crystal & system & method & remark & total spin magnetic moment (q = +1) [Bohr magnetons] & min. O-C distance across vacancy (charge state +1) [Å] & Hirshfeld spin moment of the Si atom carrying the most spin, charge state +1 [Bohr magnetons] \\
\hline
Si vacancy near the SiO$_2$/4H-SiC(1$\bar{1}$00) interface & in 4H-SiC at 0.2 Å from interface 2, a (3C, 1O)-coordinated site & HSE06 & one site in one model; the defect moves or rebonds away from this site & 1 & 1.32 & 0.35 \\